Calculated properties

| Crystal | Symmetry | System | Theory | Volume [Å³ per atom] |
|---|---|---|---|---|
| ordered W0.5Mo0.5N | #25 | -3% (100) biaxial strain | MACE-MPA-0 (machine-learned potential) | 9.6 |
| hafnium titanium niobium nitride HfTiNb2N4 | #10 | +0.75% (001) biaxial strain | DFT-PBE | 10.8 |